Calculations on PtSiCSn (space group R3m) with rev-vdW-DF2 yield an enthalpy of formation of 0.03 eV/atom.
Calculations on Li2BaI4 (space group P-42m) with GGA-PBE yield an enthalpy of formation of -1.52 eV/atom.
Calculations on TiSn₃S₄Se₄ (space group P3m1) with GGA-PBE (remark: doubtful: it includes the strain energy of another functional's geometry) yield an enthalpy of formation of -0.50 eV/atom.
Calculations on Ge₃C₅ (space group P-43m) with GGA-PBEsol yield an enthalpy of formation of 0.67 eV/atom.
Calculations on Ga₆ScYN₈ (space group C2/m) with GGA-PBEsol yield an enthalpy of formation of -0.52 eV/atom.
Calculations on VHfO₄ (space group P2₁) with GGA-PBEsol (remark: doubtful: it includes the strain energy of another functional's geometry) yield an enthalpy of formation of -2.94 eV/atom.
Calculations on ZrHf₂SiO₈ (space group P-4m2) with SevenNet-l3i5 (machine-learned potential) yield an enthalpy of formation of -2.95 eV/atom.
With SCAN, we obtain for SiC₃ (space group P-4m2) an enthalpy of formation of 0.40 eV/atom.